Calculated properties

At the PBEsol+DMFT at 600 K with a fixed double counting, paramagnetic level, FeMn2V3 in P-3m1 (double counting: fixed, bands: pbesol, kelvin: 600) shows a computed paramagnetic-phase band gap from dynamical mean-field theory of 0.0 eV, a DFT+DMFT mass enhancement factor of 1.83, a Sommerfeld coefficient γ per formula unit from DMFT of 41.9 mJ/(mol K²), a largest dynamically screened local magnetic moment along a single axis in the paramagnetic phase (DMFT) of 0.92 Bohr magnetons and a largest unscreened (instantaneous) local moment along one axis within DMFT of 2.00 Bohr magnetons. According to PBEsol+DMFT at 600 K with a fixed double counting, paramagnetic, Pd3Co2Fe in Cmmm (double counting: fixed, bands: pbesol, kelvin: 600) has a computed paramagnetic-phase band gap from dynamical mean-field theory of 0.0 eV, a largest dynamically screened local magnetic moment along a single axis in the paramagnetic phase (DMFT) of 2.88 Bohr magnetons and a largest unscreened (instantaneous) local moment along one axis within DMFT of 3.01 Bohr magnetons. According to PBEsol+DMFT at 600 K with a fixed double counting, paramagnetic, ZnNi7Co4 in P4/mmm (double counting: fixed, kelvin: 600) has a computed paramagnetic-phase band gap from dynamical mean-field theory of 0.0 eV, a DFT+DMFT mass enhancement factor of 2.30, a Sommerfeld coefficient γ per formula unit from DMFT of 216.4 mJ/(mol K²), a largest dynamically screened local magnetic moment along a single axis in the paramagnetic phase (DMFT) of 1.10 Bohr magnetons and a largest unscreened (instantaneous) local moment along one axis within DMFT of 1.69 Bohr magnetons. According to r2SCAN+DMFT at 600 K with a fixed double counting, paramagnetic, Nb2Fe2Y2CaSr2As2N6S in I4/mmm (double counting: fixed, bands: r2scan, kelvin: 600) has a computed paramagnetic-phase band gap from dynamical mean-field theory of 0.0 eV, a largest dynamically screened local magnetic moment along a single axis in the paramagnetic phase (DMFT) of 0.94 Bohr magnetons and a largest unscreened (instantaneous) local moment along one axis within DMFT of 2.07 Bohr magnetons.